First-principles data

Q: What does r2SCAN meta-GGA give for YAgInSn (Pmmm)?
A: The average volume of yttrium atoms by Bader partitioning is 16.4 Å^3, the average volume of silver atoms by Bader partitioning is 23.2 Å^3, the average volume of indium atoms by Bader partitioning is 24.8 Å^3 and the average volume of tin atoms by Bader partitioning is 28.4 Å^3.

Task: estimate the r2SCAN+rVV10 result for Bi₂Ge₂Se₅ (P-3m1).
Answer: average volume of bismuth atoms by Bader partitioning 23.9 Å^3, average volume of germanium atoms by Bader partitioning 18.2 Å^3 and average volume of selenium atoms by Bader partitioning 29.7 Å^3

Q: What does r2SCAN meta-GGA give for Cs₂Ca(TeO₃)₂ (R-3m)?
A: The average volume of cesium atoms by Bader partitioning is 33.2 Å^3, the average volume of calcium atoms by Bader partitioning is 12.1 Å^3, the average volume of tellurium atoms by Bader partitioning is 20.3 Å^3 and the average volume of oxygen atoms by Bader partitioning is 18.2 Å^3.

Q: What does r2SCAN meta-GGA give for Ni₆IrZn₃ (P2₁/m)?
A: The average volume of nickel atoms by Bader partitioning is 11.1 Å^3, the average volume of iridium atoms by Bader partitioning is 15.5 Å^3 and the average volume of zinc atoms by Bader partitioning is 11.0 Å^3.

Q: What does r2SCAN meta-GGA give for Ta4NiPt (P4/mcc)?
A: The average volume of tantalum atoms by Bader partitioning is 16.2 Å^3, the average volume of nickel atoms by Bader partitioning is 14.8 Å^3 and the average volume of platinum atoms by Bader partitioning is 19.6 Å^3.

Q: What does r2SCAN meta-GGA give for Cu₂C₂N₃H₂Br₂ (C2/c)?
A: The average volume of copper atoms by Bader partitioning is 13.8 Å^3, the average volume of carbon atoms by Bader partitioning is 8.6 Å^3, the average volume of nitrogen atoms by Bader partitioning is 12.4 Å^3, the average volume of hydrogen atoms by Bader partitioning is 6.1 Å^3 and the average volume of bromine atoms by Bader partitioning is 32.8 Å^3.

Task: estimate the r2SCAN meta-GGA result for Mg₃RhAl₃Si₂ (P-62m).
Answer: average volume of magnesium atoms by Bader partitioning 6.1 Å^3, average volume of rhodium atoms by Bader partitioning 36.0 Å^3, average volume of aluminum atoms by Bader partitioning 9.5 Å^3 and average volume of silicon atoms by Bader partitioning 34.8 Å^3

Q: What does r2SCAN meta-GGA give for HoRh₂Si₂ (I4/mmm)?
A: The average volume of holmium atoms by Bader partitioning is 15.3 Å^3, the average volume of rhodium atoms by Bader partitioning is 18.6 Å^3 and the average volume of silicon atoms by Bader partitioning is 13.9 Å^3.

Q: What does r2SCAN meta-GGA give for Mg₂ZrPt (Cmcm)?
A: The average volume of magnesium atoms by Bader partitioning is 7.3 Å^3, the average volume of zirconium atoms by Bader partitioning is 20.6 Å^3 and the average volume of platinum atoms by Bader partitioning is 42.9 Å^3.

Q: What does r2SCAN meta-GGA give for La₄MgGa₃ (P4/mmm)?
A: The average volume of lanthanum atoms by Bader partitioning is 26.3 Å^3, the average volume of magnesium atoms by Bader partitioning is 23.1 Å^3 and the average volume of gallium atoms by Bader partitioning is 31.2 Å^3.

Q: What does r2SCAN meta-GGA give for CaNbVIr₂ (I-4m2)?
A: The average volume of calcium atoms by Bader partitioning is 13.5 Å^3, the average volume of niobium atoms by Bader partitioning is 15.2 Å^3, the average volume of vanadium atoms by Bader partitioning is 11.8 Å^3 and the average volume of iridium atoms by Bader partitioning is 28.3 Å^3.

Task: estimate the r2SCAN meta-GGA result for YNi₄Ga₆ (P-6m2).
Answer: average volume of yttrium atoms by Bader partitioning 15.6 Å^3, average volume of nickel atoms by Bader partitioning 14.1 Å^3 and average volume of gallium atoms by Bader partitioning 14.5 Å^3

Task: estimate the r2SCAN meta-GGA result for Zr₃Al (I4/mmm).
Answer: average volume of zirconium atoms by Bader partitioning 20.2 Å^3 and average volume of aluminum atoms by Bader partitioning 24.2 Å^3

Q: What does r2SCAN meta-GGA give for BaTi4S8 (R-3m)?
A: The average volume of barium atoms by Bader partitioning is 29.4 Å^3, the average volume of titanium atoms by Bader partitioning is 9.0 Å^3 and the average volume of sulfur atoms by Bader partitioning is 28.0 Å^3.

Task: estimate the r2SCAN+rVV10 result for Fr₂CuCl₅ (I4mm).
Answer: average volume of francium atoms by Bader partitioning 40.4 Å^3, average volume of copper atoms by Bader partitioning 11.4 Å^3 and average volume of chlorine atoms by Bader partitioning 30.6 Å^3

Q: What does r2SCAN+rVV10 give for Zr2SbSe2 (R-3m)?
A: The average volume of zirconium atoms by Bader partitioning is 14.8 Å^3, the average volume of antimony atoms by Bader partitioning is 32.0 Å^3 and the average volume of selenium atoms by Bader partitioning is 32.9 Å^3.

Task: estimate the r2SCAN meta-GGA result for Sc3Pd12Zn (P4/mmm).
Answer: average volume of scandium atoms by Bader partitioning 9.8 Å^3, average volume of palladium atoms by Bader partitioning 17.1 Å^3 and average volume of zinc atoms by Bader partitioning 11.5 Å^3

Q: What does r2SCAN+rVV10 give for Bi4CuTe7 (P-3m1)?
A: The average volume of bismuth atoms by Bader partitioning is 26.8 Å^3, the average volume of copper atoms by Bader partitioning is 15.0 Å^3 and the average volume of tellurium atoms by Bader partitioning is 37.6 Å^3.

Task: estimate the r2SCAN+rVV10 result for AuInBi (C2/m).
Answer: average volume of gold atoms by Bader partitioning 26.3 Å^3, average volume of indium atoms by Bader partitioning 20.9 Å^3 and average volume of bismuth atoms by Bader partitioning 30.4 Å^3

Task: estimate the r2SCAN+U result for Bi2CoRhO6 (P21/c).
Answer: average volume of bismuth atoms by Bader partitioning 16.5 Å^3, average volume of cobalt atoms by Bader partitioning 9.1 Å^3, average volume of rhodium atoms by Bader partitioning 10.9 Å^3 and average volume of oxygen atoms by Bader partitioning 11.6 Å^3

Q: What does r2SCAN meta-GGA give for BaRuF₆ (R-3m)?
A: The average volume of barium atoms by Bader partitioning is 23.0 Å^3, the average volume of ruthenium atoms by Bader partitioning is 10.4 Å^3 and the average volume of fluorine atoms by Bader partitioning is 13.9 Å^3.

Q: What does r2SCAN meta-GGA give for Ag₇Al₃ (Pmm2)?
A: The average volume of silver atoms by Bader partitioning is 18.4 Å^3 and the average volume of aluminum atoms by Bader partitioning is 12.9 Å^3.

Q: What does r2SCAN meta-GGA give for barium superoxide (C2/c)?
A: The average volume of barium atoms by Bader partitioning is 22.9 Å^3 and the average volume of oxygen atoms by Bader partitioning is 12.3 Å^3.

Q: What does r2SCAN+rVV10 give for C10H6N6O3 (P-1)?
A: The average volume of carbon atoms by Bader partitioning is 10.1 Å^3, the average volume of hydrogen atoms by Bader partitioning is 5.5 Å^3, the average volume of oxygen atoms by Bader partitioning is 16.6 Å^3 and the average volume of nitrogen atoms by Bader partitioning is 12.3 Å^3.

Q: What does r2SCAN meta-GGA give for CaRh₆Sn₃Si (P-6m2)?
A: The average volume of calcium atoms by Bader partitioning is 13.6 Å^3, the average volume of rhodium atoms by Bader partitioning is 18.2 Å^3, the average volume of tin atoms by Bader partitioning is 18.8 Å^3 and the average volume of silicon atoms by Bader partitioning is 9.6 Å^3.

Task: estimate the r2SCAN+rVV10 result for K2NaOCl (Amm2).
Answer: average volume of potassium atoms by Bader partitioning 21.7 Å^3, average volume of sodium atoms by Bader partitioning 11.4 Å^3, average volume of oxygen atoms by Bader partitioning 21.9 Å^3 and average volume of chlorine atoms by Bader partitioning 41.1 Å^3

Q: What does r2SCAN+rVV10 give for Sn₄Bi (R-3m)?
A: The average volume of tin atoms by Bader partitioning is 27.3 Å^3 and the average volume of bismuth atoms by Bader partitioning is 29.9 Å^3.

Q: What does r2SCAN meta-GGA give for La₂NSe (R-3m)?
A: The average volume of lanthanum atoms by Bader partitioning is 21.9 Å^3, the average volume of nitrogen atoms by Bader partitioning is 17.9 Å^3 and the average volume of selenium atoms by Bader partitioning is 30.6 Å^3.

Task: estimate the r2SCAN meta-GGA result for CdZnO₂ (P3m1).
Answer: average volume of cadmium atoms by Bader partitioning 16.4 Å^3, average volume of zinc atoms by Bader partitioning 11.3 Å^3 and average volume of oxygen atoms by Bader partitioning 13.9 Å^3

Task: estimate the r2SCAN+U result for Na2VCl6 (P21/c).
Answer: average volume of sodium atoms by Bader partitioning 9.6 Å^3, average volume of vanadium atoms by Bader partitioning 8.3 Å^3 and average volume of chlorine atoms by Bader partitioning 30.4 Å^3

Q: What does r2SCAN+U give for TlCeCu₂F₈ (I422)?
A: The average volume of thallium atoms by Bader partitioning is 27.5 Å^3, the average volume of cerium atoms by Bader partitioning is 16.5 Å^3, the average volume of copper atoms by Bader partitioning is 11.8 Å^3 and the average volume of fluorine atoms by Bader partitioning is 14.4 Å^3.

Q: What does r2SCAN meta-GGA give for CaRhZn (Pnma)?
A: The average volume of calcium atoms by Bader partitioning is 13.6 Å^3, the average volume of rhodium atoms by Bader partitioning is 26.2 Å^3 and the average volume of zinc atoms by Bader partitioning is 17.4 Å^3.